First-principles data

ordered InAs0.4Sb0.6 (R3m) by r2SCAN => volume 32.5 Å³/atom